## triclinic Cs10Cu9Cl20 (space group P-1)
r2SCAN results
remark: the magnetic order is undecided
maximum magnetic moment on an individual atom: 0.35 μ_B
spontaneous magnetization: 0.01 T
energy gain of the FM state over the most stable alternative spin configuration: 0.0 meV per magnetic atom

## orthorhombic Ta7Os2B4 (space group Immm)
PBE results
mean atomic volume: 13.4 Å³/atom

## triclinic (AsCl3)(BrCl)(Cl2) (space group P-1)
r2SCAN+rVV10 results
mean atomic volume: 29.4 Å³/atom

## rhombohedral Ca2AsBr (space group R-3m)
PBE results
mean atomic volume: 28.9 Å³/atom

## tetragonal TaMo2B2 (space group P4/mbm)
PBE results
calculated density: 11.05 g/cm^3
ΔE vs. competing phases: 20 meV atom⁻¹
atomisation energy per atom: 7.19 eV per atom
N(EF): 0.45 per eV per atom

## cubic Al (aluminium) (space group Fm-3m)
PBE results
shear modulus G: 30 GPa
Young modulus: 80 GPa
expt.: shear modulus = 27 GPa (fcc), Young's modulus = 68.9 GPa (fcc)

## Fe4Co4C (space group I4/mmm)
r2SCAN results
ΔEf: 0.01 eV per atom

## tetragonal Cu2ZnO3 (space group I-4m2), bands: pbesol
constrained RPA (on PBEsol's bands without spin) results
on-site Coulomb repulsion U in the frontier d bands from constrained RPA: 2.4 eV
U/W (cRPA, frontier d bands): 1.55
ratio of the intersite electron-transfer energy cost to the hopping-induced orbital broadening: 1.47

## triclinic Re3Se4Cl (space group P-1)
HSE06 results
theoretical Eg^dir: 1.91 eV

## orthorhombic Cu2Mn2GeTe4 (space group Fmm2)
a study of an altermagnet's splitting in HSE06 (with r2SCAN's k-mesh correction) results
remark: from a coarse k-mesh
mean altermagnetic spin-splitting energy calculated with the HSE06 hybrid functional: 0.037 eV

## hexagonal LiCaP (space group P6_3/mmc)
LAK results
ΔEf: -1.13 eV per atom

## orthorhombic BaGdAuSe3 (space group Cmcm)
r2SCAN results
shear modulus G: 23 GPa
Young modulus: 59 GPa

## orthorhombic VFeB2 (space group Pmc2_1)
r2SCAN results
shear modulus G: 202 GPa
Young modulus: 478 GPa

## Tl2SnS3 (space group Cmcm)
r2SCAN results
calculated density: 6.10 g/cm^3
ΔE vs. competing phases: 11 meV atom⁻¹
atomisation energy per atom: 3.22 eV per atom
expt.: Tl2SnS3 (monoclinic, C2/m): density = 6.27 g/cm³

## tetragonal Rh5Be3Zn2 (space group P4/mmm)
r2SCAN results
shear modulus G: 93 GPa
Young modulus: 242 GPa

## triclinic FeAuF6 (space group P-1)
r2SCAN+U results
mean atomic volume: 13.8 Å³/atom